First-principles data

[r2SCAN] ZrIn2Ga [P4/mmm]: density of electronic states g(E) within roughly 0.4 eV on either side of the Fermi level = 0.406 states/eV per atom
[PBEsol] YPtAs [P63/mmc], Hf substituting for Y (site 1 of 2), 1 in 12: density of electronic states g(E) within roughly 0.4 eV on either side of the Fermi level = 0.292 states/eV per atom